{"compound": "Cd4TeS3", "space_group": "P-43m, cubic", "system": "under uniaxial strain of +1.6% in the [111] direction", "method": "PET-MAD-S 1.6+D3(BJ) (machine-learned potential)", "strain-induced change in total energy [meV/atom]": 1.277, "uniaxial stress (+ tensile, − compressive) [GPa]": 0.938}